Simulation summary

## CaIn2PbCl6 (space group No. 146)
AM05 results
electron effective mass: 1.63 electron masses

## La2MnCo3As4 (space group No. 115)
r2SCAN meta-GGA results
magnetic moment: 0.5 μB per atom

## Mg3MnO4 (space group Pmmm)
DFT (PBEsol) results
shear modulus (Hill average): 99.85 GPa
Young's modulus (Hill average): 247.7 GPa
largest spin moment on one atom: 4.142 μB
Poisson's ratio (Hill average): 0.240
longitudinal speed of sound in a polycrystal: 8.424 km/s
transverse speed of sound in a polycrystal: 4.927 km/s

## CF4 (space group No. 36)
mTASK results
electron effective mass: 0.86 electron masses

## Cd2SO4 (space group No. 13)
rev-vdW-DF2 results
volume: 17 Å³ per atom

## Mn4Co3Ni (space group No. 123)
DFT (PBEsol) results
magnetic moment: 2.1 μB per atom

## CuGa4MnSe8 (space group No. 160)
PET-OMat-S (machine-learned potential) results
remark: without LO-TO splitting
highest zone-center phonon: 236 cm⁻¹

## Sc4AgZn2Al (space group No. 12), C2/m site ordering
BEEF-vdW results
remark: doubtful: it includes the strain energy of another functional's geometry
formation energy: -0.4 eV per atom